First-principles data

| compound | space group | theory | remark | result |
|---|---|---|---|---|
| Sc<sub>2</sub>C (0001) (P-3m1)/CuS (0001) (P6<sub>3</sub>/mmc) junction | - | r2SCAN+rVV10 | - | work of separation 4.71 J/m²; shortest distance across 2.41 Å; contact potential 0.593 eV |
| Pm-3m BaSnO3(100) on Cmc21 Sr2Nb2O7(010), fit 2 | - | r2SCAN+rVV10 with HSE06 band edges | - | valence offset (film less substrate) 1.25 eV; conduction offset (film less substrate) -0.220 eV |
| Fm-3m NaI(110) on P-4m2 InGaSb2(112) [zincblende (110)], fit 3 | - | r2SCAN+rVV10 | - | work of separation 0.498 J/m²; shortest distance across 2.97 Å; interface dipole -0.659 eV |
| ZnSe (110) (F-43m)/IrP<sub>3</sub> (110) (Im-3) junction | - | r2SCAN+rVV10 | - | work of separation 1.27 J/m²; shortest distance across 2.34 Å; interface dipole 0.521 eV |
| HfO<sub>2</sub>–Os<sub>3</sub>Ti interface | - | DFT (r2SCAN) | a learned potential made the glass; this method failed a lab check: effective work function on HfO₂ | effective work function 4.14 eV |
| BaF<sub>2</sub> (110) (Fm-3m)/CdZnTe<sub>2</sub> (100) (P-4m2) [zincblende (110)] junction, coincidence cell 3 | - | r2SCAN+rVV10 | - | work of separation 0.263 J/m²; shortest distance across 2.25 Å; interface dipole -1.43 eV |
| Na on top of AlP (001) | - | DFT (r2SCAN) | - | interface energy 0.123 J/m² |
| CoTa<sub>5</sub>Si<sub>2</sub> | I4/mcm, tetragonal | DFT (r2SCAN) | - | density 13.39 g/cm³; energy above competing phases 134 meV/atom; cohesive energy 7.14 eV/atom; states at Fermi level 0.46 per eV per atom |